Simulation summary

When rhombohedral TlNaSe2 in R3m, rhombohedral is calculated with LDA, the formation energy is -0.51 eV/atom.
We ran r2SCANh+SOC on orthorhombic Ca3SrTe2S2 in Cmmm, orthorhombic (ε_biax = +0.75% in the (001) plane) and found that its calculated band gap is 2.64 eV.
We ran MACE-MPA-0 (machine-learned potential) on tetragonal GaZnBa in P4/nmm, tetragonal and found that its formation energy is -0.33 eV/atom.
We ran PBEsol on monoclinic La4Se5S in Pm, monoclinic (remark: without LO-TO splitting) and found that its highest zone-center phonon frequency is 280 cm-1.
We ran r2SCAN on PbCdSnS3 in P3m1 and found that its mean electron effective mass is 0.27 m_e.
As measured, unstrained VO2 (low-temperature phase, P21/c) has a highest zone-centre phonon of 710 cm⁻¹ (infrared-active, E perpendicular to a_m, infrared spectroscopy). We ran PBEsol on paramontroseite vanadium dioxide (+5.4% shear, axes [001] and [100]) (remark: without LO-TO splitting) and found that its highest zone-center phonon frequency is 653 cm-1.
When rhombohedral SnMn2CdO6 in R3, rhombohedral is calculated with HSE06, the calculated band gap is 2.13 eV.
When cubic FeMoV2 in Fm-3m, cubic is calculated with PBEsol+DMFT, the calculated band gap is 0.00 eV.
We ran HSE06 on trigonal LaLi3Sb2 in P-3m1, trigonal and found that its volume is 22.9 Å³/atom.
We ran PET-OMat-S (machine-learned potential) on tetragonal ScLuO2S in P4mm, tetragonal (remark: without LO-TO splitting) and found that its highest zone-center phonon frequency is 578 cm-1.
When trigonal GaSiO3 in P-31m, trigonal (+1.5% shear, axes [0001] and [11-20]) is calculated with PBEsol, the lowest optical phonon at the zone centre (negative if imaginary) is 182.3 cm⁻¹, the mean electronic relative permittivity is 3.554 and the long-wavelength refractive index (mean over directions) is 1.885.
When Ba5Ta4O15 in P-3m1 (+2% biaxial strain in the (0001) plane) is calculated with r2SCAN+SOC, the calculated smallest direct gap is 3.424 eV.
When hexagonal GaPtV in P-62m, hexagonal is calculated with r2SCAN (remark: doubtful), the density of states within about 0.2 eV of the Fermi level is 0.820 states/eV per atom.
We ran HISS on Ag4NiAu in P4/mmm (on the lattice of Rh4NiAu) and found that its calculated band gap is 0.00 eV.
We ran MS1 on orthorhombic Al2In2PSb3 in Pmm2, orthorhombic and found that its volume is 29.7 Å³/atom.
We ran GW (G₀W₀@HSE06) on spinel CdAl2O4 in Fd-3m (+4.5% shear strain between [110] and [001]) and found that its calculated band gap is 5.11 eV.